Calculated properties

[r²SCAN] nickel disulphide (NiS2) (No. 186), -3.6% uniaxial strain along [11-20]: density of electronic states g(E) within roughly 0.2 eV on either side of the Fermi level = 0.307 states/eV per atom
[LDA] MnS2 (Fmm2): density of electronic states g(E) within roughly 0.2 eV on either side of the Fermi level = 0.728 states/eV per atom, Fermi velocity averaged over the Fermi surface = 2.483 10⁵ m/s, spin polarisation of the electronic states near the Fermi level = 62.20 %, maximum local spin moment = 1.432 Bohr magnetons; vs experimental value: MnS2 (pyrite, Pa-3): ordered moment 5 μB (for Mn)
[r²SCAN] C2 Mo2 N3 Ti3 (No. 160), at 16 GPa: density of electronic states g(E) within roughly 0.2 eV on either side of the Fermi level = 0.395 states/eV per atom
[HSE06] Ni4 Sb1 Sn1 (No. 99): density of electronic states g(E) within roughly 0.2 eV on either side of the Fermi level = 0.425 states/eV per atom, c11 = 171.7 GPa, c12 = 132.7 GPa, c13 = 107.7 GPa, c33 = 238.7 GPa, c44 = -38.28 GPa
[r²SCAN+rVV10] Sr2HfNbO6 (P4/mmm): density of electronic states g(E) within roughly 0.2 eV on either side of the Fermi level = 0.246 states/eV per atom
[HSE03] Ga2 Nb3 (No. 127): density of electronic states g(E) within roughly 0.2 eV on either side of the Fermi level = 0.347 states/eV per atom
[r²SCAN] TaNi3 (Pm-3m), on the lattice of TaRh3: density of electronic states g(E) within roughly 0.2 eV on either side of the Fermi level = 1.491 states/eV per atom, Fermi velocity averaged over the Fermi surface = 1.211 10⁵ m/s, spin polarisation of the electronic states near the Fermi level = 62.31 %, c11 = 82.76 GPa, c12 = 99.36 GPa, c44 = -3.08 GPa
[vdW-DF-cx] B6 Hf2 Mg1 (No. 191), on the lattice of MgNb2B6: density of electronic states g(E) within roughly 0.2 eV on either side of the Fermi level = 0.149 states/eV per atom